First-principles data

Task: estimate the DFT-r2SCAN result for Ba2C3 (space group No. 12).
Answer: formation energy -0.13 eV atom⁻¹